Task: estimate the rev-vdW-DF2 result for Mn-doped Ir(100) (one substitutional dopant, site 3.8 Å below the surface) (remark: the real surface reconstructs, unlike this one).
Answer: height h of Mn above the top atoms of the bare surface -3.79 angstrom, Mn off-centering distance 0.02 angstrom, minimum Mn–Ir interatomic distance 2.70 angstrom, partial charge on Mn from Bader analysis 0.78 e, change in the slab's magnetic moment 1.8 μB and largest atomic displacement in the host lattice 0.03 angstrom